{"compound": "H2O(a) → OH(a) + H(a) on Ru(0001) precovered with 1.3 2,4-dimethylpentadienyl/nm²", "system": "1.59 nm² cell, dmpd: 2,4-dimethylpentadienyl", "method": "RPBE//rev-vdW-DF2", "energy barrier for the surface reaction from the adsorbed initial state [eV]": 0.75, "reverse barrier height, Eb,rev, from products at infinite separation on the surface [eV]": 0.97}
{"compound": "a-GaZnO (Ga:Zn = 2:1)", "system": "Ga atom (bonded to 5 O at 1.89 to 1.96 Å), defect-free, quenched sample 6", "method": "HSE06 on r2SCAN geometries", "remark": "such values missed their lab check; a learned potential made the glass", "NQCC C_Q for Ga-71 [MHz]": -8.2}
{"compound": "clean Si(100)-p(2×2) with buckled dimers", "system": "one impact of a neutral 25 eV Xe atom, incident along the normal, aimed at a point 0.1 Å from the highest Si atom, on a line that passes 0.10 Å from Si at the top and 1.82 Å from Si 1.4 Å below the top, slab at 0 K", "method": "r2SCAN", "remark": "not checked against measurements; the slab is thin for this impact; not converged with the k-mesh; one trajectory, not a mean", "residual energy change ΔE (relaxed slab and departed species at rest minus unperturbed slab and free projectile) [eV]": 6.15}
{"compound": "fluorinated m-HfO2(-111) at a coverage of 18.3 F atoms nm⁻²", "system": "C atom (bonded to 3 H and N; one of 6 alike) of intact adsorbed ZrCp(NMe2)3, coverage 0.76 per nm²", "method": "PBEsol ΔSCF on r2SCAN+rVV10 geometries", "remark": "its lab check passed, but had no case like this; the surface is metastable, as it has a lower form; partly dissociated, with a bond stretched by over 18%; a bond of the surface opens", "C 1s binding energy (referenced to the vacuum level of the adsorbate-free surface, calibrated to one measured line) [eV]": 292.07}